Simulation summary

Si (silicon), substitutional gallium (Ga(Si)), charge -1 by PBEsol => distance between Ga and its 4 nearest Si neighbours 2.37 Å, Ga–Si bond-stretching force constant (4 nearest Si neighbours) 7.2 eV/Å²